DFT results

When ScTe (scandium monotelluride) in Fm-3m, No. 225 is calculated with r2SCAN, the enthalpy of formation is -1.26 eV per atom.
We ran r2SCAN on Ni2FeMnB4 in Pmm2, No. 25 and found that its crystallographic density Dx is 6.96 g/cm3, its cohesion energy is 5.55 eV per atom and its DOS at EF is 0.353 per eV per atom.
When ordered Na2AlTa0.5Nb0.5O5 in Pm, No. 6 is calculated with PBE0, the volume per atom is 12.1 A^3/atom.
We ran r2SCAN+DMFT at 600 K with no U on the anions on RaNbO3 in Pm-3m (double counting: following, kelvin: 600, wavelength: 633) and found that its calculated paramagnetic-state gap in the dynamical mean-field theory calculation of optical properties is 0.0 eV, its reflectivity at 633 nm (DMFT) is 27 %, its DMFT absorption coefficient at 633 nm is 11.6 per μm, its DMFT optical conductivity integrated up to 0.5 eV, normalized to the band-structure value is 84 %, its solar absorptance αs of the smooth metallic surface (DMFT) is 47 % and its daylight transmittance of a 10 nm film of the metal from dynamical mean-field theory is 95 %.
When KBa2HfTe5 in Cmcm is calculated with r2SCAN+rVV10, the shear elastic modulus is 17 GPa and the E is 43 GPa.
We ran Boltzmann equation in PET-MAD, on a structure that the potential relaxed and DFT didn't on rock-salt yttrium nitride (temperature: 300) and found that its isotropic average of the lattice thermal conductivity κl at room temperature from MLP-based BTE calculations is 16.66 W m-1 K-1, its κph at room temperature along the most thermally conductive direction, from the BTE using a machine learning potential (MLP) is 16.66 W m-1 K-1, its phonon thermal conductivity κph in the direction where it is lowest, from the Boltzmann equation with an ML potential at room temperature is 16.66 W m-1 K-1, its κph anisotropy ratio (max/min, 300 K, MLFF + BTE) is 1.00, its directionally averaged lattice thermal conductivity κL of the isotopically pure crystal at room temperature from the phonon BTE with an ML potential is 16.66 W m-1 K-1 and its phonon ⟨Γ/ω⟩ at room temperature (MLIP, BTE) is 1.96 %.
When a PdK2C2(11-20) slab in P-3m1, No. 164 is calculated with r2SCAN, the surface energy per unit area is 0.40 J/m2.
We ran r2SCAN on Cs2CdGeTe4 in C2 and found that its optical dielectric constant calculated with r2SCAN is 5.66.
When Ag8Ba in I4/m, No. 87 is calculated with r2SCAN, the enthalpy of formation is -0.02 eV per atom.
We ran r2SCAN on Sc2Tc3Ni in P63/mmc and found that its bulk modulus K is 184 GPa.
We ran r2SCAN+U on MoBa2O5 in P2_12_12_1, No. 19 (temperature: 300) and found that its κL along c at room temperature (r2SCAN+U, phonon BTE) is 1.13 W m-1 K-1.
We ran r2SCAN on Ga3WTa4C in P6_322, No. 182 and found that its enthalpy of formation is -0.40 eV per atom.
When Rh3Li2Si5 in Ibam, No. 72 is calculated with r2SCAN, the Ep,mid/Ep,max of the three principal plasma energies is 0.97, the flat-surface absorptance averaged over the solar spectrum is 48 %, the luminous transmittance in daylight (10 nm film) is 30 %, the LSPR quality factor −ε′/ε″ (λ = 250 nm) is 0.00, the R(250 nm) is 42 % and the difference in reflectivity between polarization directions at a wavelength of 250 nm is 5 points.
When Cu4Mg2PmGe4 in I4/mmm, No. 139 is calculated with r2SCAN, the resistivity ρ at 300 K is 13.6 micro-ohm cm.
When In4S5 in I4/m is calculated with r2SCAN, the volume per atom is 22.4 A^3/atom.
We ran r2SCAN+rVV10 on (C2H6)(CH4)(HCl)2(PBrF2) in P1 and found that its shear elastic modulus is 2 GPa and its E is 6 GPa.
When the (20-3) surface of Mg2AsI6Br in C2/m is calculated with r2SCAN, the surface energy per unit area is 0.10 J/m2.
When a gamma-molybdenum monocarbide(11-20) slab in P-6m2, No. 187 is calculated with r2SCAN, the E_vac − EF is 4.22 eV. In experiments on MoC (phase not stated), the work function is 3.8 eV.
When Ruddlesden-Popper Mn2Sr3O7 is calculated with r2SCAN, the crystallographic density Dx is 5.59 g/cm3, the E_hull (compound itself excluded from the hull) is 13 meV/atom and the cohesion energy is 5.35 eV per atom.
We ran G0W0 from r2SCAN, before the exciton on ZnGa2SnN4 in I-42m and found that its calculated fundamental gap from G0W0 without electron–hole interaction is 2.02 eV.
When Zn5Ru in Immm, No. 71 is calculated with PBEsol, the volume per atom is 13.4 A^3/atom.
When a Nb2Ta13(301) slab in P4_2/mnm, No. 136 is calculated with r2SCAN, the surface energy per unit area is 2.80 J/m2.
We ran r2SCAN+U on FeGaF5 in C2/m and found that its enthalpy of formation is -2.73 eV per atom.
When YNi2ScO7 in Imma (temperature: 300) is calculated with r2SCAN+U, the lattice thermal conductivity along the most conductive direction at room temperature (BTE, r2SCAN+U) is 4.47 W m-1 K-1, the κl,avg (300 K, isotopically pure, BTE, r²SCAN+U) is 4.10 W m-1 K-1, the four-phonon contribution to the total scattering rate of heat-carrying phonons at room temperature (BTE, r2SCAN+U) is 13.5 %, the r2SCAN+U BTE phonon MFP at 50% thermal conductivity accumulation at room temperature is 16.7 nm, the r2SCAN+U phonon thermal conductivity in the a direction at room temperature from Boltzmann transport theory is 4.08 W m-1 K-1 and the κ_lat,b (300 K, BTE, r²SCAN+U) is 3.69 W m-1 K-1.
We ran r2SCAN on the (113) surface of FeCoNi2 in P42/mmc and found that its surface energy per unit area is 2.57 J/m2.
We ran r2SCAN on Mo2VCa2Rb3O12 in Cc, No. 9 and found that its volume per atom is 17.2 A^3/atom.
We ran HSE06+D3 on Te3SeO8 in P-1, No. 2 and found that its calculated Eg is 4.02 eV.
We ran r2SCAN+rVV10 on BaCsP in Pbcn, No. 60 and found that its volume per atom is 38.0 A^3/atom.
We ran optB86b-vdW on Hf2Ca2N3 in R-3m, No. 166 and found that its magnetization M is 0.00 μ_B/atom.
When WB2 (tungsten diboride) in R-3m, No. 166 (spin-orbit: if heavy) is calculated with Eliashberg theory (on r2SCAN's linear response, with PBEsol's spin-orbit correction), the intrinsic coherence length ξ0 (r²SCAN, SOC-corrected where applicable) is 267 nm, the spread of the SC gap Δ(k) over the FS (r2SCAN, incl. any SOC correction) is 57 % and the r2SCAN λ⟨ω²⟩ with spin-orbit correction where applied is 1091 meV².
When Zr2CN in P4/mmm, No. 123 is calculated with r2SCAN, the volume per atom is 12.6 A^3/atom.
We ran r2SCAN+rVV10 on ordered InAs0.5P0.5 in Cmmm, No. 65 and found that its enthalpy of formation is -0.28 eV per atom.